| formula | case | functional | remark | C_Q (e²qQ/h) of ¹⁷O [MHz] |
|---|---|---|---|---|
| non-crystalline InGaZnO₄ | O atom (bonded to 2 In and 1 Ga at 1.83 to 2.11 Å), defect-free, quenched sample 1 | HSE06 on r2SCAN geometries | such values missed their lab check; a learned potential made the glass | 5.86 |